Computed values

* (0 0 1) ScHfAsP surface [P4/nmm, No. 129], slab: large: RPBE energy of hydrogen adsorption with the revised Perdew–Burke–Ernzerhof (RPBE) functional 1.02 eV, CO adsorption energy using the revised PBE functional of Hammer, Hansen and Nørskov -0.44 eV, H adsorption energy minus CO adsorption energy (RPBE) 1.46 eV
* (0 0 1) TiTa3Hg surface [P4/nmm, No. 129]: RPBE energy of hydrogen adsorption with the revised Perdew–Burke–Ernzerhof (RPBE) functional 0.42 eV, OH adsorption energy using the revised PBE functional of Hammer, Hansen and Nørskov 0.69 eV, H adsorption energy minus OH adsorption energy (RPBE) -0.27 eV
* (1 1 1) CaNi7Pt56 surface [Fm-3m, No. 225]: RPBE energy of hydrogen adsorption with the revised Perdew–Burke–Ernzerhof (RPBE) functional -0.43 eV, OH adsorption energy using the revised PBE functional of Hammer, Hansen and Nørskov 0.13 eV, H adsorption energy minus OH adsorption energy (RPBE) -0.56 eV
* (0 0 1) Pd5Cd surface [C2/m, No. 12]: RPBE energy of hydrogen adsorption with the revised Perdew–Burke–Ernzerhof (RPBE) functional -0.46 eV, energy of sulfur adsorption with the revised Perdew–Burke–Ernzerhof (RPBE) functional -1.41 eV, difference in energy of adsorption (H minus S) at the GGA-RPBE level 0.95 eV
* (3-1-24) Ba2La12PdTe13 surface [R-3, No. 148]: RPBE energy of hydrogen adsorption with the revised Perdew–Burke–Ernzerhof (RPBE) functional -0.49 eV
* NiIrSn2 [P-3m1], (11-20) surface: RPBE energy of hydrogen adsorption with the revised Perdew–Burke–Ernzerhof (RPBE) functional -0.54 eV
* (1 1 0) Heusler Cu2TiAl surface, slab: large: RPBE energy of hydrogen adsorption with the revised Perdew–Burke–Ernzerhof (RPBE) functional -0.51 eV
* Pd3Se8 [R-3], (10-11) surface, slab: large: RPBE energy of hydrogen adsorption with the revised Perdew–Burke–Ernzerhof (RPBE) functional 0.05 eV, CO adsorption energy using the revised PBE functional of Hammer, Hansen and Nørskov -0.04 eV, H adsorption energy minus CO adsorption energy (RPBE) 0.09 eV
* CuGe3SbTe [P3m1], (0001) surface, slab: large: RPBE (remark: relaxed again to a volume 9% larger than its try's) energy of hydrogen adsorption with the revised Perdew–Burke–Ernzerhof (RPBE) functional 0.93 eV, CO adsorption energy using the revised PBE functional of Hammer, Hansen and Nørskov -0.65 eV, H adsorption energy minus CO adsorption energy (RPBE) 1.58 eV
* (1 1 0) rock-salt SnSe surface: RPBE energy of hydrogen adsorption with the revised Perdew–Burke–Ernzerhof (RPBE) functional 1.26 eV
* (0 0 1) WNi5Cu3 surface [Amm2, No. 38]: RPBE energy of hydrogen adsorption with the revised Perdew–Burke–Ernzerhof (RPBE) functional -0.04 eV, OH adsorption energy using the revised PBE functional of Hammer, Hansen and Nørskov 0.11 eV, H adsorption energy minus OH adsorption energy (RPBE) -0.15 eV
* (1 1 0) V4SiSb2 surface [I4/mcm, No. 140], slab: large: RPBE energy of hydrogen adsorption with the revised Perdew–Burke–Ernzerhof (RPBE) functional -0.72 eV, energy of sulfur adsorption with the revised Perdew–Burke–Ernzerhof (RPBE) functional -2.56 eV, difference in energy of adsorption (H minus S) at the GGA-RPBE level 1.84 eV
* (0 0 1) Ti10Nb2Mo4N15 surface [I4/mmm, No. 139], slab: large: RPBE energy of hydrogen adsorption with the revised Perdew–Burke–Ernzerhof (RPBE) functional -0.36 eV, energy of nitrogen adsorption with the revised Perdew–Burke–Ernzerhof (RPBE) functional -0.98 eV, difference in energy of adsorption (H minus N) at the GGA-RPBE level 0.62 eV
* (0 1 2) NiPt3Si4 surface [P21/m, No. 11]: RPBE energy of hydrogen adsorption with the revised Perdew–Burke–Ernzerhof (RPBE) functional -0.64 eV, energy of sulfur adsorption with the revised Perdew–Burke–Ernzerhof (RPBE) functional -0.77 eV, difference in energy of adsorption (H minus S) at the GGA-RPBE level 0.13 eV
* (1 0 0) Pd3CuS surface [Cc, No. 9]: RPBE energy of hydrogen adsorption with the revised Perdew–Burke–Ernzerhof (RPBE) functional -0.44 eV
* W3Mo3Te8 [R3], (10-11) surface, slab: large: RPBE energy of hydrogen adsorption with the revised Perdew–Burke–Ernzerhof (RPBE) functional 0.14 eV, energy of chlorine adsorption with the revised Perdew–Burke–Ernzerhof (RPBE) functional -0.58 eV, difference in energy of adsorption (H minus Cl) at the GGA-RPBE level 0.72 eV